Compound; Space group; Functional; Result
triclinic B1 Mo3 N5; #1; r2SCAN; "ρ_calc 6.22 g/cm3; ΔE vs. competing phases 63 meV atom⁻¹; crystal binding energy relative to isolated atoms 5.91 eV/atom; density of states at the Fermi energy 0.17 per eV per atom"
Sn2SiO4; C2; r2SCAN+rVV10; "ρ_calc 4.93 g/cm3; ΔE vs. competing phases 119 meV atom⁻¹; crystal binding energy relative to isolated atoms 5.33 eV/atom"
orthorhombic C1 Ca1 F1 Sc1; #59; r2SCAN; "ρ_calc 2.99 g/cm3; ΔE vs. competing phases 67 meV atom⁻¹; crystal binding energy relative to isolated atoms 5.49 eV/atom"
orthorhombic Au1 Bi1 K1 Rb1; #62; r2SCAN+rVV10; "ρ_calc 6.07 g/cm3; ΔE vs. competing phases -1 meV atom⁻¹; crystal binding energy relative to isolated atoms 2.50 eV/atom"
monoclinic Cu3 Nd2 O6; #12; r2SCAN+U; "ρ_calc 6.96 g/cm3; ΔE vs. competing phases 46 meV atom⁻¹"
rhombohedral Mo2 N6 W1; #166; r2SCAN; "ρ_calc 8.94 g/cm3; ΔE vs. competing phases 170 meV atom⁻¹; crystal binding energy relative to isolated atoms 5.61 eV/atom; density of states at the Fermi energy 0.11 per eV per atom"
SiB2O5; Ama2; r2SCAN+rVV10; "ρ_calc 1.96 g/cm3; ΔE vs. competing phases 65 meV atom⁻¹; crystal binding energy relative to isolated atoms 6.65 eV/atom"
orthorhombic Cu1 Ge2 In2 N5; #36; r2SCAN; "ρ_calc 6.59 g/cm3; ΔE vs. competing phases 70 meV atom⁻¹; crystal binding energy relative to isolated atoms 4.09 eV/atom; density of states at the Fermi energy 0.05 per eV per atom"